At the r²SCAN+rVV10 level, the band of the O-H stretch of hydrogen-bonded OH bonded to La and Si (the higher in wavenumber of 2 such; one mode per cell) at the reacting site before the step La-O-H* + Hf(NMe2)4 → La-O-Hf(NMe2)3* + HNMe2 (earlier: LaCp3 binds at O-H and loses Cp as CpH, then H2O replaces the grafted group's Cp with OH, releasing CpH (twice)) on α-cristobalite SiO2(101) with 4.9 single silanols per nm² (1.6 nm² cell) (remark: such values missed their lab check in r2SCAN+rVV10; other bonds also changed, which the equation doesn't show) shows a wave number (harmonic) of 3297 cm-1 and a harmonic vibrational frequency upon H-to-D isotopic substitution of 2407 cm-1.